Simulation summary

formula & symmetry & case & method & remark & surface energy per unit area [J/m^2] \\
\hline
tetragonal Pt$_{2}$NiAg (110) surface & P4/mmm & film thickness 3.9 Å & EAM (force field) & - & 2.14 \\
hexagonal RuCo$_{2}$Ni (11$\bar{2}$0) surface & P$\bar{6}$m2 & film thickness 3.8 Å & SevenNet-l3i5 (machine-learned potential) & - & 2.19 \\
hexagonal TiPdGe (11$\bar{2}$0) surface & P$\bar{6}$m2 & film thickness 10.6 Å & DFT-PBEsol & - & 1.89 \\
orthorhombic MgZnS$_{2}$ (001) surface & Pnma & film thickness 6.9 Å & PBEsol+D3(BJ) & doubtful: it includes the strain energy of another functional's geometry & 0.68 \\
YCo2Ga2 & P4/nmm & (100) surface, 4.0 Å film & DFT-HSE06 & doubtful: it includes the strain energy of another functional's geometry & 1.35 \\
orthorhombic LiO$_{3}$ (100) surface & Imm2 & film thickness 4.1 Å & DFT-PBEsol & - & 0.35 \\
CaSn2Te3 & P-3m1 & (10-10) surface, 3.9 Å film & WC & doubtful: it includes the strain energy of another functional's geometry & 0.48 \\
orthorhombic Ni$_{5}$In$_{3}$Sn$_{2}$ (010) surface & Cmcm & film thickness 12.7 Å & DFT-PBEsol & - & 1.36 \\
monoclinic Sr$_{2}$Zr$_{3}$O$_{8}$ (110) surface & C2/m & film thickness 5.6 Å & HISS & doubtful: it includes the strain energy of another functional's geometry & 1.10 \\
tetragonal Ti$_{3}$Nb$_{2}$Ru$_{5}$ (101) surface & P4/mmm & film thickness 9.0 Å & DFT-r2SCAN & - & 2.89 \\
EuHgPb & P63mc & (10-10) surface, 8.6 Å film & HSEsol & doubtful: it includes the strain energy of another functional's geometry & 0.95 \\
orthorhombic Ca$_{2}$MgS$_{3}$ (100) surface & Immm & film thickness 11.6 Å & PET-OMat-S+D3(BJ) (machine-learned potential) & - & 1.21 \\
tetragonal PtZn$_{3}$ (100) surface & I4/mmm & film thickness 7.5 Å & DFT-HSE06 & doubtful: it includes the strain energy of another functional's geometry & 1.38 \\
AlB2-type MoB$_{2}$ (11$\bar{2}$0) surface & - & film thickness 4.5 Å & PET-OMAD-S (machine-learned potential) & - & 2.49 \\
orthorhombic SnSi$_{3}$C$_{2}$Ge$_{2}$ (110) surface & Fmm2 & film thickness 12.3 Å & DFT-r2SCAN & - & 0.87 \\
trigonal LiCaGaF$_{6}$ (11$\bar{2}$0) surface & P312 & film thickness 10.2 Å & r2SCAN+D3(BJ)-ATM+SOC & - & 0.87 \\
tetragonal LaRh$_{2}$P$_{2}$ (100) surface & I4/mmm & film thickness 4.1 Å & DFT-r2SCAN & - & 1.52 \\
rhombohedral La$_{3}$Pd$_{2}$Ag (11$\bar{2}$0) surface & R$\bar{3}$c & film thickness 7.7 Å & DFT-HSE06 & doubtful: it includes the strain energy of another functional's geometry & 0.78 \\
trigonal Sr$_{3}$Bi$_{2}$ (11$\bar{2}$0) surface & P$\bar{3}$m1 & film thickness 5.6 Å & PET-OMAD-S (machine-learned potential) & - & 0.45 \\
monoclinic InGa$_{4}$Al (100) surface & C2/m & film thickness 10.2 Å & DFT-r2SCAN & doubtful: it includes the strain energy of another functional's geometry & 0.59 \\
HfZr3NbN5 & Imm2 & (010) surface, 6.8 Å film & DFT-PBEsol & - & 1.61 \\
YLF (LiYF$_{4}$) & - & (001) facet, film thickness 8.0 Å & DFT-PBEsol & - & 0.71 \\
rhombohedral IrPtTe$_{6}$ (11$\bar{2}$0) surface & R$\bar{3}$ & film thickness 13.1 Å & DFT-HSE06 & doubtful: it includes the strain energy of another functional's geometry & 0.48 \\
tetragonal Cs$_{2}$IrFCl$_{5}$ (100) surface & I4mm & film thickness 3.6 Å & r2SCAN+D3(BJ) & - & 0.20 \\
monoclinic Nb$_{3}$Al$_{8}$ (100) surface & C2/m & film thickness 4.6 Å & DFT-PBEsol & - & 2.00 \\
Cd3O2Cl2 & P21/c & (001) surface, 11.9 Å film & PET-MAD-S 1.6 (machine-learned potential) & - & 0.71 \\
tetragonal Cd$_{4}$SnSe$_{5}$ (001) surface & I4/mmm & film thickness 14.2 Å & DFT-PBEsol & - & 0.35 \\
tetragonal CaRhP (100) surface & I4$_{1}$md & film thickness 8.2 Å & PET-MAD-S 1.6 (machine-learned potential) & - & 1.19 \\
trigonal Sr$_{2}$YS$_{3}$ (11$\bar{2}$0) surface & P$\bar{3}$m1 & film thickness 8.1 Å & SevenNet-0 (machine-learned potential) & - & 0.63 \\
trigonal AgAl$_{5}$ (10$\bar{1}$0) surface & P$\bar{3}$m1 & film thickness 5.0 Å & r2SCAN+SOC & - & 0.90 \\
rhombohedral K$_{5}$AuP$_{2}$ (11$\bar{2}$0) surface & R$\bar{3}$m & film thickness 11.1 Å & vdW-DF2 & doubtful: it includes the strain energy of another functional's geometry & 0.46 \\
cubic AuInSn (110) surface & F$\bar{4}$3m & film thickness 4.7 Å & DFT-r2SCAN & - & 0.61 \\